Calculated properties

According to PBE+D3(BJ), LiH2N (space group Fddd) has a formation energy of -0.58 eV/atom. Experiment gives LiH2N (I-4) a formation enthalpy of -179.5 kJ/mol, or -0.4651 eV/atom (single crystal, 298 K). At the LDA level, ZrPtS4 (space group P2/m) (remark: doubtful: it includes the strain energy of another functional's geometry) shows a formation energy of -1.07 eV/atom. At the PET-OMat-S (machine-learned potential) level, SnSi5 (space group P3m1) shows a formation energy of 0.11 eV/atom. According to LDA, CoAgAl2 (space group P4/mmm) has a formation energy of -0.37 eV/atom. According to RPBE, In3GaSe4 (space group Cm) (remark: doubtful: it includes the strain energy of another functional's geometry) has a formation energy of -0.48 eV/atom. According to LDA, MoPtNiAl3 (space group Amm2) (remark: doubtful: it includes the strain energy of another functional's geometry) has a formation energy of -0.56 eV/atom. According to r2SCAN+D3(BJ), In5GaSbBi5 (space group Pmm2) (remark: doubtful: it includes the strain energy of another functional's geometry) has a formation energy of 0.02 eV/atom. According to LDA, GaBiO2Te (space group I4mm) (remark: doubtful: it includes the strain energy of another functional's geometry) has a formation energy of -1.03 eV/atom. According to RPBE, MoFeGa (space group I4mm) (remark: doubtful) has a formation energy of -0.01 eV/atom. At the PET-MAD-S 1.6 (machine-learned potential) level, NbTaGa6 (space group C2/m) shows a formation energy of -0.28 eV/atom. According to r²SCAN, Pb2ZnSSe2 (space group I-4m2) has a formation energy of -0.51 eV/atom. According to r2SCAN+rVV10, CdZn5Te6 (space group Amm2) (remark: doubtful: it includes the strain energy of another functional's geometry) has a formation energy of -0.22 eV/atom. At the rSCAN level, YNi2B2Ge (space group I4/mmm) (remark: doubtful: it includes the strain energy of another functional's geometry) shows a formation energy of -0.16 eV/atom. According to PBEsol, Ni4SiPd3 (space group Pm) has a formation energy of -0.19 eV/atom. At the PBE level, Sn2HfGeP4 (space group Cm) shows a formation energy of -0.07 eV/atom. At the rSCAN level, SnZn3O4 (space group Cm) (remark: doubtful: it includes the strain energy of another functional's geometry) shows a formation energy of -1.42 eV/atom. At the r²SCAN level, SrSc2ZrO6 (space group R32) shows a formation energy of -3.52 eV/atom. According to rev-vdW-DF2, Mg2SnGeO4 (space group Cm) has a formation energy of -1.99 eV/atom. At the PBE level, ScYAlN3 (space group I4mm) shows a formation energy of -1.38 eV/atom. At the RPBE level, rhombohedral LiNbO3 (space group R3c) (started as R3c) (remark: doubtful: it includes the strain energy of another functional's geometry) shows a formation energy of -2.47 eV/atom. In experiments on it, the formation enthalpy is -1338 kJ/mol. At the rev-vdW-DF2 level, ZnCuO2 (space group P4mm) shows a formation energy of -0.86 eV/atom. According to BLYP, In3AlGaN2Sb3 (space group Cm) (remark: doubtful: it includes the strain energy of another functional's geometry) has a formation energy of -0.01 eV/atom. At the WC level, RbO (space group P-62m) shows a formation energy of -1.19 eV/atom. Experiment gives RbO (Immm) a formation enthalpy of -1.223 eV/atom (298 K). According to PBE, HfPtS2Te2 (space group Cm) has a formation energy of -0.81 eV/atom.